{"compound": "amorphous InGaZnO4", "system": "O atom (neighbours Ga at 1.83 Å (which has 4 O), Zn at 1.95 Å (4 O), In at 2.06 Å (5 O); 2.53 Å from the defect) at an O vacancy (charge 0; the missing O was bonded to 1 In and 2 Zn; nearest metals Zn at 1.9 Å, In at 1.9 Å, Zn at 2.3 Å, Ga at 2.8 Å and Ga at 3.0 Å), 1 eV broadening, energy scale calibrated to ZnO's measured peak", "method": "LAK with a full core hole on r2SCAN geometries", "remark": "such values missed their lab check; a learned potential made the glass", "onset of the O K-edge absorption (where the cross-section reaches 0.25 Mb) [eV]": 531.45, "centroid of the O K-edge absorption (over 528 to 548 eV) [eV]": 538.33, "peak energy of the O K-edge absorption (1st of 4 peaks) [eV]": 533.3, "peak energy of the O K-edge absorption (2nd of 4 peaks) [eV]": 535.5, "peak energy of the O K-edge absorption (3rd of 4 peaks) [eV]": 538.0, "peak energy of the O K-edge absorption (4th of 4 peaks) [eV]": 546.5}